* Ag8Zn2Sn (space group P2/m): DFT (r2SCAN) states at the Fermi level per eV per atom of its element (Ag 4d) 0.041, states at the Fermi level per eV per atom of its element (Zn 3d) 0.004, states at the Fermi level per eV per atom of its element (Sn 5s) 0.063, states at the Fermi level per eV per atom of its element (Sn 5p) 0.66
* Mo6 Nb1 V2 (space group P1̄): DFT (r2SCAN) states at the Fermi level per eV per atom of its element (Nb 4d) 0.36, states at the Fermi level per eV per atom of its element (V 3d) 0.66, states at the Fermi level per eV per atom of its element (Mo 4d) 0.38
* YSc2In (space group Immm): DFT (r2SCAN) states at the Fermi level per eV per atom of its element (Y 4d) 1.05, states at the Fermi level per eV per atom of its element (Sc 3d) 0.96, states at the Fermi level per eV per atom of its element (In 5s) 0.006, states at the Fermi level per eV per atom of its element (In 5p) 0.30
* Ca2 Cu7 In12 (space group P3̄): DFT (r2SCAN) states at the Fermi level per eV per atom of its element (Ca 3d) 0.29, states at the Fermi level per eV per atom of its element (Cu 3d) 0.074, states at the Fermi level per eV per atom of its element (In 5s) 0.087, states at the Fermi level per eV per atom of its element (In 5p) 0.34